Calculated properties

Q: What does r²SCAN+U+rVV10 give for NiCoSnO5 in Pna21?
A: The V/N is 10.1 Å^3/atom.

Q: What does DFT (r2SCAN) give for Ta3C2 in R-3m?
A: The G is 178 GPa and the Young's modulus of elasticity is 444 GPa.

Q: What does r²SCAN+U give for Mn2Y2O5 in P-4m2?
A: The density is 4.83 g/cc and the E_compound − E_competing phases is 176 meV/atom.

Q: What does DFT (r2SCAN) give for Ba3Y2P4 in P21/m?
A: The net magnetization is 0.00 μB/atom.

Q: What does DFT (r2SCAN) give for a (10-11) slab of CaFe2O4 (calcium ferrite) in R-3m?
A: The surface energy is 0.68 J/m².

Q: What does r²SCAN+U give for MoYO3 in R3c?
A: The compression modulus is 165 GPa.

Q: What does hybrid DFT (HSE06) give for CaY2S4 in I-4m2?
A: The calculated VBM–CBM gap is 1.63 eV.

Task: estimate the r²SCAN+DMFT at 600 K, paramagnetic result for W2O5 (tungsten pentoxide) in C2/c (double counting: following, kelvin: 600).
Answer: paramagnetic DMFT band gap 0.0 eV and correlation-induced mass enhancement calculated with DMFT 1.41

Q: What does hybrid DFT (HSE06) give for ScOBr (scandium oxybromide) in P213?
A: The calculated VBM–CBM gap is 5.23 eV.

Q: What does the learned potential PET-MAD, at its own relaxed structure and not DFT's give for SnHf2Se6 in P-31m?
A: The equilibrium volume predicted by a machine-learned interatomic potential is 27.26 Å^3/atom, the ML-potential energy of formation for structures optimised with the same potential is -1.134 eV per atom and the ΔE_MLIP vs. competing phases (all phases MLIP-relaxed) is 35 meV/atom.

Q: What does r²SCAN+rVV10 give for Nb3MnSe8 in P-3m1?
A: The ΔHf is -0.87 eV per atom.

Task: estimate the r²SCAN+rVV10 result for AlCO4 in Pm.
Answer: V/N 15.8 Å^3/atom

Q: What does r²SCAN+DMFT at 600 K with a fixed double counting give for Mo5CrTe8 in P1 (double counting: fixed, bands: r2scan, kelvin: 600)?
A: The percentage of magnetic-ion-derived states at the poorer edge of the DMFT gap Eg, reported as 0 if Eg is zero or set by a wide band is 0.00 %.

Q: What does DFT (r2SCAN) give for Hf2Ga2N in P-3m1?
A: The ΔHf is -0.89 eV per atom.

Measurements on Th3N4 (R-3m) find a formation enthalpy of -1315 kJ/mol (298 K).
Q: What does DFT (r2SCAN) give for Th3N4 (thorium(IV) nitride) in I-43d?
A: The ΔHf is -1.73 eV per atom.

Task: estimate the r²SCAN+U result for Cu3Ca2O5 in Cmmm.
Answer: ΔHf -1.79 eV per atom

Task: estimate the r²SCAN+rVV10 result for Ta2CoS6 in P21/m.
Answer: calculated VBM–CBM gap 0.00 eV

Task: estimate the DFT (r2SCAN) result for NbGaO2 in P21/m.
Answer: density 5.44 g/cc, E_compound − E_competing phases 115 meV/atom, cohesive energy per atom 5.72 eV per atom and DOS at the Fermi level 0.15 per eV per atom

Task: estimate the DFT (r2SCAN) result for Rh2MgCaO5 in P2/m.
Answer: ΔHf -1.91 eV per atom

Q: What does DFT (r2SCAN) give for a (100) slab of Al2GaScO6 in Pna21?
A: The surface energy is 1.74 J/m².

Q: What does r²SCANh give for HfCoYN3 in Pmmn?
A: The ΔHf is -1.43 eV per atom.

Task: estimate the r²SCAN+rVV10 result for a (0001) slab of Fr2Te in P63/mmc (remark: perhaps lowered by a distortion).
Answer: surface energy 0.26 J/m²

Q: What does r²SCAN+rVV10 give for Mn2VS3 in Cmcm?
A: The V/N is 16.4 Å^3/atom.

Q: What does hybrid DFT (HSE06) give for K6BeSi8 in Pa-3?
A: The calculated VBM–CBM gap is 2.29 eV.

Task: estimate the DFT (r2SCAN) result for MnCoGa2 in P4/mmm.
Answer: compression modulus 129 GPa

Task: estimate the r²SCAN+rVV10 result for SnTa4As5 in C2/m.
Answer: density 10.90 g/cc, E_compound − E_competing phases 46 meV/atom, cohesive energy per atom 5.73 eV per atom and DOS at the Fermi level 0.20 per eV per atom

Task: estimate the r²SCAN+rVV10 result for ScPS4 (scandium thiophosphate) in Pnna.
Answer: density 2.35 g/cc, E_compound − E_competing phases 29 meV/atom and cohesive energy per atom 4.41 eV per atom

Task: estimate the PBEsol+DMFT at 600 K result for VAgF7 in Imma (double counting: following, bands: pbesol, kelvin: 600).
Answer: percentage of magnetic-ion-derived states at the poorer edge of the DMFT gap Eg, reported as 0 if Eg is zero or set by a wide band 3 %

Q: What does DFT (r2SCAN) give for Hf2CdSrO6 in P42/nmc?
A: The net magnetization is 0.00 μB/atom.

Q: What does DFT (r2SCAN) give for ScZrFe3Ge in P63mc?
A: The ΔHf is -0.39 eV per atom.

Task: estimate the r²SCAN+U result for NiZnO2 in C2/m.
Answer: net magnetization 0.00 μB/atom

Q: What does DFT (r2SCAN) give for the (20-21) surface of TaReB4 in P-6m2?
A: The surface energy is 3.19 J/m².